Computed values

monoclinic hafnium oxide, Zr on the Hf site complexed with S on the O site, charge +1, spin 1/2, on the O site with 3 Hf at a mean 2.08 Å, about C1 symmetry, nucleus: O with 3 Hf at 2.16 to 2.27 Å and 1 Zr at 2.23 Å, 2.82 Å from the atom with the most spin / HSE06 (remark: this charge is never the stable one) / isotropic ¹⁷O hyperfine coupling a: -17.4 MHz / axial ¹⁷O hyperfine coupling b (A∥ = a + 2b): -7.64 MHz / quadrupole coupling eQVzz/h of ¹⁷O: -0.53 MHz / field-gradient asymmetry η: 0.26 / net spin on the atom (in its Voronoi cell): 0.050 electrons / net s spin on the atom (in its PAW sphere): 0.002 electrons
monoclinic zirconia, Sn on the Zr site, charge -1, spin 1/2, about C1 symmetry, nucleus: O with 3 Zr at 2.11 to 2.23 Å and 1 Sn at 2.37 Å, 2.37 Å from the atom with the most spin / HSE06 (remark: this charge is never the stable one) / isotropic ¹⁷O hyperfine coupling a: -54.8 MHz / axial ¹⁷O hyperfine coupling b (A∥ = a + 2b): -5.06 MHz / quadrupole coupling eQVzz/h of ¹⁷O: -1.56 MHz / field-gradient asymmetry η: 0.21 / net spin on the atom (in its Voronoi cell): 0.050 electrons / net s spin on the atom (in its PAW sphere): 0.006 electrons